According to SevenNet-l3i5 (machine-learned potential), Cd2NiO3 (P-3m1, trigonal) has an elastic tensor component C44 of 44.94 GPa, a ν_VRH of 0.369, a longitudinal acoustic velocity (polycrystalline average) of 5.429 km/s, a polycrystalline transverse sound velocity of 2.470 km/s and a θD from elastic constants of 360.6 K.

According to PBEsol, Ce2AgAuSi2 (P3m1, trigonal) has a degree of spin polarisation around EF of 74.75 % and a largest single-site spin moment (m_max) of 0.723 μB.

According to HSE06, Mg2CdHg2Te5 (F222, orthorhombic) has a theoretical bandgap energy of 1.26 eV.

At the r²SCAN+D3(BJ) level, C12H6N2O2S2 (P2_1/c, monoclinic) (external pressure of 4 GPa) (remark: doubtful) shows a hole effective mass mh* harmonically averaged over directions of 2.595 m_e.

At the r2SCAN level, HfMnCoPt (Pmmm, orthorhombic) ((001) biaxial strain, ε = +1%) shows a DOS within ~0.2 eV of EF of 0.428 states/eV per atom, a mean carrier speed at the Fermi energy of 4.223 10⁵ m/s, a degree of spin polarisation around EF of -68.55 % and a largest single-site spin moment (m_max) of 3.602 μB.

According to PBEsol, In3Ga2P5 (P4/mmm, tetragonal) has a power reflection coefficient at 589 nm of 63.37 %, a refractive index n (λ = 589 nm) of 3.345, an extinction coefficient k at 589 nm of 4.201, a refractive index n (λ = 193 nm) of 0.827 and an extinction coefficient k at 193 nm of 2.419.

At the HSE06 level, Cu2HgSiSeTe3 (Cm, monoclinic) ((100) biaxial strain, ε = +2%) shows a theoretical smallest valence-to-conduction band gap at the same k-point of 0.623 eV.

According to DD-RSH-CAM, Ba2PbWO6 (C2/m, monoclinic) has a theoretical bandgap energy of 3.30 eV.

According to SCAN, ZrPt6Ag (P4/mmm, tetragonal) ((001) biaxial strain, ε = +1.2%) has a DOS within ~0.2 eV of EF of 0.853 states/eV per atom.

At the PBEsol level, Al7N2P2Sb3 (R3m, rhombohedral) shows a DOS within ~0.4 eV of EF of 0.193 states/eV per atom.

According to HSE06+D3, C2N4O4S3 (C2/c, monoclinic) ((001) biaxial strain, ε = -3%) has a theoretical bandgap energy of 2.70 eV.

According to SevenNet-l3i5 (machine-learned potential), Ni4S (P-42_1c, tetragonal) has a mean atomic volume of 11.2 Å³/atom.

At the PBEsol level, Y4AuZn (P4/mmm, tetragonal) shows a mean atomic volume of 25.4 Å³/atom.

At the r2SCAN level, Li4CdN2 (C2/m, monoclinic) shows a hole effective mass mh* harmonically averaged over directions of 1.208 m_e and a 50th-percentile optical transition energy of 3.980 eV.

At the PBEsol level, FeCo7 (Pmmm, orthorhombic) shows a DOS within ~0.2 eV of EF of 1.045 states/eV per atom, a degree of spin polarisation around EF of -67.24 % and a largest single-site spin moment (m_max) of 2.451 μB.

According to GW (G0W0 from PBE), ThCr2Si2-type BaCu2S2 (ε_[110] = +1.5%, uniaxial) has a theoretical bandgap energy of 0.90 eV. Experimentally, unstrained BaCu2S2 (α, Pnma) has a band gap of 2.3 eV.